ordered Hg0.75Cd0.25S0.5Se0.5 (#35) was studied in LAK (remark: doubtful: the gap is so narrow that the bands may be crossed or inverted), where its theoretical E_g^dir equals 0.051 eV.